DFT results

At the r²SCAN level, Mg2InN [No. 194] shows an energy of formation of -0.57 eV per atom.
At the r²SCAN level, ZrNbSi [No. 62] shows a shear modulus of 93 GPa and a Young's modulus of 233 GPa.
At the r²SCAN level, Cu3AsSe4 [No. 121] shows a phonon-limited resistivity at 300 K along the best direction in r2SCAN of 66.00 μΩ cm.
According to r²SCAN+rVV10, the (40-1) surface of Cu2ZrTe3 [No. 12] has a surface energy of 0.40 J/m².